[transition-state theory on r2SCAN+rVV10] amorphous SiO₂ film surface with an areal OH density of 4.1/nm², MoOCl4 adsorbed on a full inhibitor layer of trimethoxy(propyl)silane (bound by Si(nPr)(OMe)3 + H* → SiC5H13O2* + CH4O; 2.8 per nm²), 1.45 nm² of surface per supercell (remark: not checked against measurements; one patch of a glass that a learned potential made; the slab has a lower form; with estimated vibrations): log10 of the rate constant of molecular desorption in s⁻¹ (250 °C) = 12.8